Calculations on dissolved Ga in MoP (space group P-6m2) (rich limits set by the pure elements or spontaneous vacancies, ignoring other compounds) with PBEsol on r²SCAN geometries (remark: the same calculation in r2SCAN missed its lab check) yield an equilibrium activation energy Q for diffusion via P vacancies in the Mo-rich limit, measured from its lowest-energy site of 3.61 eV and an equilibrium activation energy Q for diffusion via P vacancies in the P-rich limit, measured from its lowest-energy site of 5.13 eV.